DFT results

| formula | system | theory | remark | result |
|---|---|---|---|---|
| the reaction PH3* → PH2* + H* on Al/Cu-terminated η2-CuAl(001) (axes b < c < a) | - | rev-vdW-DF2 | this method missed its lab check | barrier height from the adsorbed reactant to the transition state 0.51 eV; saddle-point energy with respect to the gaseous reactant -0.17 eV |
| reaction Ir(acac)(CO)2* → Ir(acac)(CO)* + CO* on Ir(111) precovered with 5.6 CO per nm² | 1.61 nm² cell, acac: acetylacetonate | rev-vdW-DF2 | this method missed its lab check on clean surfaces' barriers | barrier height from the adsorbed reactant to the transition state 0.60 eV; saddle-point energy with respect to the gaseous reactant -1.50 eV; ΔE$_{TS}$ relative to the clean surface (gas-phase reference for both) 1.07 eV |
| H transfer to the surface (CoH(PF$_3$)$_4$* → Co(PF$_3$)$_4$* + H*) on the Si-terminated CoSi$_2$(111) slab with a preadsorbed I layer of 4.7 atoms nm⁻² | cell cross-section 1.49 nm^2 | RPBE//rev-vdW-DF2 | the reactant is unbound in this method, so this means little | barrier height from the adsorbed reactant to the transition state 1.85 eV |
| CH$_3$OH(a) → CH$_3$(a) + OH(a) on chlorine-precovered ruthenium (0001) at 5.9 Cl nm⁻² | cell cross-section 1.02 nm^2 | r²SCAN+rVV10//rev-vdW-DF2 | the same calculation in rev-vdW-DF2 missed its lab check on clean surfaces' barriers | barrier height from the adsorbed reactant to the transition state 2.19 eV; activation barrier for the back reaction starting from separately adsorbed products 2.17 eV; saddle-point energy with respect to the gaseous reactant 1.12 eV; ΔE$_{TS}$ relative to the clean surface (gas-phase reference for both) 0.21 eV |
| the reaction Rh(hfac)(CO)2* → Rh(hfac)(CO)* + CO* on Rh(111) precovered with 0.6 hfac per nm² | 1.57 nm² cell, hfac: hexafluoroacetylacetonate | r²SCAN+rVV10//rev-vdW-DF2 | the same calculation in rev-vdW-DF2 missed its lab check on clean surfaces' barriers; the slab's lower magnetic state isn't used | barrier height from the adsorbed reactant to the transition state 0.54 eV; saddle-point energy with respect to the gaseous reactant -3.59 eV; ΔE$_{TS}$ relative to the clean surface (gas-phase reference for both) 0.22 eV |
| the reaction Al(CH3)BrCl* → Al(CH3)Cl* + Br* on Al-terminated D023-ZrAl3(110) | - | rev-vdW-DF2 | this method missed its lab check | barrier height from the adsorbed reactant to the transition state 0.05 eV; saddle-point energy with respect to the gaseous reactant -1.94 eV |
| reaction Si$_3$H$_8$* → SiH$_3$SiH$_2$* + SiH$_3$* on Si-terminated tetragonal WSi$_2$(112) precovered with 6.4 Br per nm² | cell cross-section 1.24 nm^2 | RPBE//rev-vdW-DF2 | the surface itself rearranges; the layer has a lower arrangement that the search missed; the layer rearranges into a higher form than its reference, and a lower one may exist; DFT didn't follow the whole path; the reactant is unbound in this method, so this means little | barrier height from the adsorbed reactant to the transition state 2.96 eV |
| surface reaction AlH(CH$_3$)$_2$(ads) → Al(CH$_3$)$_2$(ads) + H(ads) on Al/Rh-terminated RhAl(110) initially covered with CH$_2$CHCH$_2$ at 3.0 per nm² | cell cross-section 1.01 nm^2 | optB88-vdW//rev-vdW-DF2 | the same calculation in rev-vdW-DF2 missed its lab check on clean surfaces' barriers | barrier height from the adsorbed reactant to the transition state 0.17 eV; activation barrier for the back reaction starting from separately adsorbed products 0.29 eV; saddle-point energy with respect to the gaseous reactant -2.17 eV |
| SiHOCH$_3$* → CH$_3$O* + SiH* on the Si-terminated ZrSi$_2$(021) surface (c < a < b) | - | r²SCAN+rVV10//rev-vdW-DF2 | the same calculation in rev-vdW-DF2 missed its lab check | barrier height from the adsorbed reactant to the transition state 0.60 eV |
| reaction Si2Cl6* → 2 SiCl3* on Si-terminated PtSi(011) (axes b < a < c) precovered with 5.7 Cl per nm² | cell cross-section 1.58 nm^2 | RPBE//rev-vdW-DF2 | the surface itself rearranges; the layer rearranges into a higher form than its reference, and a lower one may exist; a lower path, on which other bonds change too, may exist; the reactant is unbound in this method, so this means little | barrier height from the adsorbed reactant to the transition state 6.36 eV |
| surface reaction CH$_3$C(CH$_3$)NC(CH$_2$)NCH(CH$_2$)CH$_2$_ads → CH$_3$C(CH$_2$)NC(CH$_2$)NCH(CH$_2$)CH$_2$_ads + H_ads on NiSi(010) terminated by both Ni and Si atoms (axis convention b < a < c) | - | r²SCAN+rVV10//rev-vdW-DF2 | the same calculation in rev-vdW-DF2 missed its lab check | barrier height from the adsorbed reactant to the transition state 0.66 eV |
| reaction TiCl4* → TiCl3* + Cl* on Al-terminated γ-TiAl(110) precovered with 3.7 CH3CH(CH2)CH3 per nm² | cell cross-section 1.37 nm^2 | optB88-vdW//rev-vdW-DF2 | the same calculation in rev-vdW-DF2 missed its lab check on clean surfaces' barriers; the layer rearranges into a higher form than its reference, and a lower one may exist; the barrier may be too high, as the path starts above the reactants' lowest state; the surface itself rearranges; may include a further rebuilding of the surface | barrier height from the adsorbed reactant to the transition state 0.33 eV |
| SiClOCH$_3$* dissociation to SiOCH$_3$* + Cl* over Si-terminated HfSi(210) (lattice constants b < c < a) | - | r²SCAN+rVV10//rev-vdW-DF2 | the same calculation in rev-vdW-DF2 missed its lab check | barrier height from the adsorbed reactant to the transition state 0.14 eV |
| HBr* → Br* + H* on Br-precovered Mo(321) (7.2 Br atoms/nm²) | cell cross-section 1.11 nm^2 | rev-vdW-DF2 | this method missed its lab check on clean surfaces' barriers; the saddle is mainly another motion than the bond's breaking | barrier height from the adsorbed reactant to the transition state 0.13 eV; activation barrier for the back reaction starting from separately adsorbed products 2.23 eV |
| decomposition of surface-bound Ni(PF$_3$) to Ni* and PF$_3$* on Al-terminated Ni$_2$Al$_3$ (10-11) | - | optB88-vdW//rev-vdW-DF2 | the same calculation in rev-vdW-DF2 missed its lab check; the barrier may be too low, as DFT didn't follow the whole path; an earlier saddle may be higher | barrier height from the adsorbed reactant to the transition state 0.90 eV |
| TaCl dissociation (TaCl* → Ta* + Cl*) on TaSi$_2$(10-12), Si terminated, at an Si precoverage of 15.7 per nm² | cell cross-section 1.53 nm^2 | r²SCAN+rVV10//rev-vdW-DF2 | the same calculation in rev-vdW-DF2 missed its lab check on clean surfaces' barriers; an adsorbed state may be short-lived; the layer has a lower arrangement that the search missed; the surface itself rearranges; the layer rearranges into a higher form than its reference, and a lower one may exist; the layer is metastable; only an estimate, as no saddle converged | barrier height from the adsorbed reactant to the transition state 1.11 eV |
| reaction Ti(N(CH3)2)2Cl2* → Ti(CH3NCH2)(N(CH3)2)Cl2* + H* on Al-terminated Al3Ti(110) precovered with 2.9 CH3CH(CH2)CH3 per nm² | cell cross-section 1.4 nm^2 | r²SCAN+rVV10//rev-vdW-DF2 | the same calculation in rev-vdW-DF2 missed its lab check on clean surfaces' barriers; the layer rearranges into a higher form than its reference, and a lower one may exist; the search may have missed a lower arrangement of the layer | barrier height from the adsorbed reactant to the transition state 1.63 eV; saddle-point energy with respect to the gaseous reactant 0.29 eV; ΔE$_{TS}$ relative to the clean surface (gas-phase reference for both) 0.92 eV |
| SiH$_2$I$_2$* → SiH$_2$I* + I* on Cl-precovered Co/Si-terminated CoSi(100) (8.5 Cl/nm²) | cell cross-section 1.17 nm^2 | RPBE//rev-vdW-DF2 | the surface itself rearranges; it may split as it lands; the saddle has no imaginary mode on a rigid slab; the layer rearranges into a higher form than its reference, and a lower one may exist; the barrier may be too low, as DFT didn't follow the whole path; the reactant is unbound in this method, so this means little | barrier height from the adsorbed reactant to the transition state 3.81 eV |
| *Ni(PF$_3$)$_3$ → *Ni(PF$_3$)$_2$ + *PF$_3$ on the Al-terminated (100) facet of NiAl | - | r²SCAN+rVV10//rev-vdW-DF2 | the same calculation in rev-vdW-DF2 missed its lab check; only an estimate, as no saddle converged | barrier height from the adsorbed reactant to the transition state 0.93 eV |
| Hf(NH$_3$)I$_3$* → Hf(NH$_2$)I$_3$* + H* on Hf/N-terminated HfN(100) | - | optB88-vdW//rev-vdW-DF2 | the same calculation in rev-vdW-DF2 missed its lab check; the barrier may be too low, as DFT didn't follow the whole path | barrier height from the adsorbed reactant to the transition state 0.38 eV |
| elementary step SiH$_3$CH$_3$* → SiH$_2$CH$_3$* + H* on Mo$_3$Si(110) (Si termination) with CH$_3$ pre-adsorbed at 7.4 per nm² | cell cross-section 1.35 nm^2 | r²SCAN+rVV10//rev-vdW-DF2 | the same calculation in rev-vdW-DF2 missed its lab check on clean surfaces' barriers; the layer rearranges into a higher form than its reference, and a lower one may exist; the layer has a lower arrangement that the search missed | barrier height from the adsorbed reactant to the transition state 0.29 eV |
| reaction Ru(C6H6)(chd)* → Ru(cyclo[CH2CHCHCHCHCH])(C6H6)* + H* on Al-terminated RuAl(100) precovered with 1.2 chd per nm² | 1.61 nm² cell, chd: 1,3-cyclohexadiene | optB88-vdW//rev-vdW-DF2 | the same calculation in rev-vdW-DF2 missed its lab check on clean surfaces' barriers | barrier height from the adsorbed reactant to the transition state 1.34 eV; saddle-point energy with respect to the gaseous reactant 0.40 eV; ΔE$_{TS}$ relative to the clean surface (gas-phase reference for both) 0.35 eV |
| chlorine loss from adsorbed SiHCl$_3$ (SiHCl$_3$* → SiHCl$_2$* + Cl*) on the Si-terminated C54-TiSi$_2$(111) slab carrying 3.7 preadsorbed N(CH$_3$)$_2$/nm² | cell cross-section 1.36 nm^2 | rev-vdW-DF2 | this method missed its lab check on clean surfaces' barriers; the barrier may be too high, as the path starts above the reactants' lowest state; the surface itself rearranges; only an estimate, as no saddle converged | barrier height from the adsorbed reactant to the transition state 1.09 eV; saddle-point energy with respect to the gaseous reactant 0.70 eV |
| reaction Al(EtCp)(CH3)2* → Al(CH3)2* + (EtCp)* on Al/Co-terminated CoAl(110) | - | optB88-vdW//rev-vdW-DF2 | the same calculation in rev-vdW-DF2 missed its lab check; an adsorbate's ring lies on the surface, and has nearly left its metal; only an estimate, as no saddle converged | barrier height from the adsorbed reactant to the transition state 0.23 eV |